Calculated properties

With HSE06@PBE, we obtain for HfZr2O6 in Immm (at 4.5 GPa) a calculated band gap of 5.51 eV.

Calculations on ScInN2 in P3m1 with HSEsol yield a calculated band gap of 2.43 eV.

With DFT-r2SCAN, we obtain for MgCdZnO3 in P3m1 (+1% biaxial strain in the (0001) plane, other dimensions held) a calculated band gap of 0.48 eV.

With DFT-PBE, we obtain for tetragonal ScCoGa₅ in P4/mmm, No. 123 a calculated band gap of 0.00 eV.

Calculations on half-Heusler HfNiSi with DFT-HSE06 yield a calculated band gap of 0.89 eV.

In experiments on SiO2 (α-quartz, P3121), the band gap is 8.9 eV. With HSE06@PBE, we obtain for orthorhombic tridymite (SiO2) in C2221 a calculated band gap of 7.34 eV.

Calculations on trigonal ScYN₂ in P3m1, No. 156 with WC yield a calculated band gap of 1.19 eV.

With DFT-r2SCAN, we obtain for tetragonal Ba₂HfZrO₆ in P4/mmm, No. 123 (+0.75% [001] uniaxial strain) a calculated band gap of 3.84 eV.

With revPBE, we obtain for Ba2InTaO6 in P4/mmm a calculated band gap of 0.95 eV.

With DFT-r2SCAN, we obtain for tetragonal PbCr₂GeO₆ in P4mm, No. 99 a calculated band gap of 0.00 eV.

With DFT-HSE06, we obtain for rhombohedral InGaNAs in R3m, No. 160 a calculated band gap of 0.00 eV.

With r2SCAN+rVV10, we obtain for hexagonal WMoS₂Te₂ in P6̄m2, No. 187 ((0001)-plane biaxial strain: +0.8%) a calculated band gap of 0.00 eV.